DFT results

formula & system & theory & remark & result \\
\hline
one N atom replacing one O atom in a-InGaZnO$_4$ cooled at a rate of 3 K ps⁻¹ & O site, original bond lengths Ga–O 1.85 Å, Zn–O 1.97 and 2.14 Å, In–O 2.21 Å & HSE06 (relaxed in HSE06) & a learned potential made the glass; not checked against measurements, and a related check on crystals missed; one site in one model & reaction energy of filling the O vacancy (negative if favourable) (from ½N2, charge 0 when empty and -1 when filled, Fermi level at the conduction band minimum) -0.20 eV; reaction energy of filling the O vacancy (negative if favourable) (from ½N2, charge +2 when empty and -1 when filled, Fermi level at the conduction band minimum) -0.42 eV \\
substitutional N at the O site in a-InGaZnO with In:Ga:Zn = 10:1:1 & site: O, original bonds: O–In 2.09 Å, O–In 2.15 Å, O–In 2.18 Å & HISS & a learned potential made the glass; not checked against measurements, and a related check on crystals missed; one site in one model & reaction energy of filling the O vacancy (negative if favourable) (from ½N2, charge 0 when empty and -1 when filled, Fermi level at the conduction band minimum) 0.29 eV; reaction energy of filling the O vacancy (negative if favourable) (from ½N2, charge +2 when empty and -1 when filled, Fermi level at the conduction band minimum) 0.15 eV \\
F on O's site in amorphous In-Ga-Zn oxide (In:Ga:Zn = 1:3:6) & at an O site originally bonded to Zn at 1.93 Å, Zn at 1.98 Å, Zn at 2.00 Å, Zn at 2.11 Å & HSE & a learned potential made the glass; not checked against measurements; one site in one model & reaction energy of filling the O vacancy (negative if favourable) (from ½F2, charge 0 when empty and +1 when filled, Fermi level at the conduction band minimum) -4.21 eV; reaction energy of filling the O vacancy (negative if favourable) (from ½F2, charge +2 when empty and +1 when filled, Fermi level at the conduction band minimum) -5.36 eV \\
N-doped amorphous In-Zn-O (one N_O, In:Zn = 2:1) & on a host O site, original nearest neighbours Zn (1.96 Å), Zn (2.04 Å), In (2.13 Å) and In (2.20 Å) & HSE & a learned potential made the glass; not checked against measurements, and a related check on crystals missed; one site in one model & reaction energy of filling the O vacancy (negative if favourable) (from ½N2, charge 0 when empty and -1 when filled, Fermi level at the conduction band minimum) 0.98 eV; reaction energy of filling the O vacancy (negative if favourable) (from ½N2, charge +2 when empty and -1 when filled, Fermi level at the conduction band minimum) 1.62 eV \\
substitutional N at the O site in a-InGaZnO with In:Ga:Zn = 2:1:1 & on the site of a host O formerly bound to In (2.10 Å), In (2.17 Å), In (2.19 Å) and In (2.38 Å) & DD-PBE0 & a learned potential made the glass; not checked against measurements, and a related check on crystals missed; one site in one model & reaction energy of filling the O vacancy (negative if favourable) (from ½N2, charge 0 when empty and -1 when filled, Fermi level at the conduction band minimum) -0.39 eV; reaction energy of filling the O vacancy (negative if favourable) (from ½N2, charge +2 when empty and -1 when filled, Fermi level at the conduction band minimum) -1.86 eV \\
F-doped amorphous In-Ga-O (one F_O, In:Ga = 2:1) & site-averaged value & DD-PBE0 & a learned potential made the glass; not checked against measurements; the sites that gave a value needn't be typical & reaction energy of filling the O vacancy (negative if favourable) (from ½F2, charge 0 when empty and +1 when filled, Fermi level at the conduction band minimum) -4.37 eV; reaction energy of filling the O vacancy (negative if favourable) (from ½F2, charge +2 when empty and +1 when filled, Fermi level at the conduction band minimum) -4.32 eV \\
N on O's site in amorphous In-Ga-Zn oxide (In:Ga:Zn = 3:2:1) & at an O site originally bonded to Ga at 1.88 Å, Zn at 2.15 Å, In at 2.17 Å, Ga at 2.25 Å & HSE & a learned potential made the glass; not checked against measurements, and a related check on crystals missed; one site in one model & reaction energy of filling the O vacancy (negative if favourable) (from ½N2, charge 0 when empty and -1 when filled, Fermi level at the conduction band minimum) 0.35 eV; reaction energy of filling the O vacancy (negative if favourable) (from ½N2, charge +2 when empty and -1 when filled, Fermi level at the conduction band minimum) -0.08 eV \\
Cl on O's site in amorphous Ga2O3 & at an O site originally bonded to Ga at 1.86 Å, Ga at 1.86 Å, Ga at 1.91 Å & r²SCAN & a learned potential made the glass; not checked against measurements; one site in one model & reaction energy of filling the O vacancy (negative if favourable) (from ½Cl2, charge 0 when empty and +1 when filled, Fermi level at the conduction band minimum) -1.18 eV; reaction energy of filling the O vacancy (negative if favourable) (from ½Cl2, charge +2 when empty and +1 when filled, Fermi level at the conduction band minimum) -3.46 eV \\
Cl-doped amorphous In-Ga-O (one Cl_O, In:Ga = 3:1) & on a host O site, original nearest neighbours Ga (1.84 Å), Ga (1.98 Å), In (2.24 Å) and In (2.43 Å) & HISS & a learned potential made the glass; not checked against measurements; one site in one model; includes a lasting rearrangement of the glass & reaction energy of filling the O vacancy (negative if favourable) (from ½Cl2, charge 0 when empty and +1 when filled, Fermi level at the conduction band minimum) -2.44 eV; reaction energy of filling the O vacancy (negative if favourable) (from ½Cl2, charge +2 when empty and +1 when filled, Fermi level at the conduction band minimum) -2.01 eV \\
substitutional F at the O site in a-InGaZnO with In:Ga:Zn = 1:3:2 & oxygen site, original nearest neighbors: Ga 1.87 Å, In 2.07 Å, In 2.07 Å & r²SCAN & a learned potential made the glass; not checked against measurements; one site in one model & reaction energy of filling the O vacancy (negative if favourable) (from ½F2, charge 0 when empty and +1 when filled, Fermi level at the conduction band minimum) -4.18 eV; reaction energy of filling the O vacancy (negative if favourable) (from ½F2, charge +2 when empty and +1 when filled, Fermi level at the conduction band minimum) -5.10 eV \\
substitutional F at the O site in a-InGaZnO with In:Ga:Zn = 5:1:3 & on a host O site, original nearest neighbours Zn (1.91 Å), Zn (1.98 Å), In (2.16 Å) and In (2.23 Å) & HISS & a learned potential made the glass; not checked against measurements; one site in one model & reaction energy of filling the O vacancy (negative if favourable) (from ½F2, charge 0 when empty and +1 when filled, Fermi level at the conduction band minimum) -4.63 eV; reaction energy of filling the O vacancy (negative if favourable) (from ½F2, charge +2 when empty and +1 when filled, Fermi level at the conduction band minimum) -4.67 eV \\
N-doped amorphous In-Zn-O (one N_O, In:Zn = 1:3) & O site originally coordinated by three Zn at 1.97, 1.99 and 2.06 Å and one In at 2.22 Å & HISS & a learned potential made the glass; not checked against measurements, and a related check on crystals missed; one site in one model & reaction energy of filling the O vacancy (negative if favourable) (from ½N2, charge 0 when empty and -1 when filled, Fermi level at the conduction band minimum) -0.63 eV; reaction energy of filling the O vacancy (negative if favourable) (from ½N2, charge +2 when empty and -1 when filled, Fermi level at the conduction band minimum) -0.75 eV \\
substitutional F at the O site in a-InGaZnO with In:Ga:Zn = 2:3:1 & site: O, original neighbors: Ga 1.88 Å, Ga 2.02 Å, Zn 2.12 Å, In 2.22 Å & HSE & a learned potential made the glass; not checked against measurements; one site in one model & reaction energy of filling the O vacancy (negative if favourable) (from ½F2, charge 0 when empty and +1 when filled, Fermi level at the conduction band minimum) -4.60 eV; reaction energy of filling the O vacancy (negative if favourable) (from ½F2, charge +2 when empty and +1 when filled, Fermi level at the conduction band minimum) -4.14 eV \\
N on O's site in amorphous In-Zn oxide (In:Zn = 5:1) & mean over sites & r²SCAN & a learned potential made the glass; not checked against measurements, and a related check on crystals missed; the sites that gave a value needn't be typical & reaction energy of filling the O vacancy (negative if favourable) (from ½N2, charge +2 when empty and -1 when filled, Fermi level at the conduction band minimum) 2.48 eV; reaction energy of filling the O vacancy (negative if favourable) (from ½N2, charge 0 when empty and -1 when filled, Fermi level at the conduction band minimum) 1.31 eV \\
F-doped amorphous In-Ga-O (one F_O, In:Ga = 1:5) & site: O, original bonds: O–Ga 1.83 Å, O–Ga 1.95 Å, O–Ga 1.95 Å & HSE06 (relaxed in HSE06) & a learned potential made the glass; not checked against measurements; one site in one model & reaction energy of filling the O vacancy (negative if favourable) (from ½F2, charge 0 when empty and +1 when filled, Fermi level at the conduction band minimum) -4.78 eV; reaction energy of filling the O vacancy (negative if favourable) (from ½F2, charge +2 when empty and +1 when filled, Fermi level at the conduction band minimum) -4.84 eV \\
N on O's site in amorphous In-Ga oxide (In:Ga = 1:2) & at an O site originally bonded to Ga at 1.82 Å, In at 2.10 Å, In at 2.21 Å & DD-PBE0 & a learned potential made the glass; not checked against measurements, and a related check on crystals missed; one site in one model & reaction energy of filling the O vacancy (negative if favourable) (from ½N2, charge 0 when empty and -1 when filled, Fermi level at the conduction band minimum) -0.16 eV; reaction energy of filling the O vacancy (negative if favourable) (from ½N2, charge +2 when empty and -1 when filled, Fermi level at the conduction band minimum) -1.66 eV \\
substitutional F at the O site in a-InGaZnO with In:Ga:Zn = 3:1:2 & on the site of a host O formerly bound to In (2.10 Å), In (2.18 Å), In (2.21 Å) and In (2.27 Å) & HSE06 (relaxed in HSE06) & a learned potential made the glass; not checked against measurements; one site in one model & reaction energy of filling the O vacancy (negative if favourable) (from ½F2, charge 0 when empty and +1 when filled, Fermi level at the conduction band minimum) -4.85 eV; reaction energy of filling the O vacancy (negative if favourable) (from ½F2, charge +2 when empty and +1 when filled, Fermi level at the conduction band minimum) -4.52 eV \\
F on O's site in amorphous In-Zn oxide (In:Zn = 1:1) & at an O site originally bonded to In at 2.08 Å, In at 2.09 Å, In at 2.26 Å, In at 2.33 Å & r²SCAN & a learned potential made the glass; not checked against measurements; one site in one model & reaction energy of filling the O vacancy (negative if favourable) (from ½F2, charge +2 when empty and +1 when filled, Fermi level at the conduction band minimum) -4.09 eV \\
N on O's site in amorphous Ga-Zn oxide (Ga:Zn = 2:1) & at an O site originally bonded to Ga at 1.85 Å, Ga at 2.03 Å, Zn at 2.12 Å, Zn at 2.15 Å & HISS & a learned potential made the glass; not checked against measurements, and a related check on crystals missed; one site in one model & reaction energy of filling the O vacancy (negative if favourable) (from ½N2, charge 0 when empty and -1 when filled, Fermi level at the conduction band minimum) -1.11 eV; reaction energy of filling the O vacancy (negative if favourable) (from ½N2, charge +2 when empty and -1 when filled, Fermi level at the conduction band minimum) -2.42 eV \\
substitutional F at the O site in a-InGaZnO with In:Ga:Zn = 1:2:1 & parent site O, CN = 3: Ga (1.85 Å), Zn (1.94 Å), In (2.27 Å) & r²SCAN & a learned potential made the glass; not checked against measurements; one site in one model & reaction energy of filling the O vacancy (negative if favourable) (from ½F2, charge 0 when empty and +1 when filled, Fermi level at the conduction band minimum) -4.67 eV; reaction energy of filling the O vacancy (negative if favourable) (from ½F2, charge +2 when empty and +1 when filled, Fermi level at the conduction band minimum) -5.42 eV \\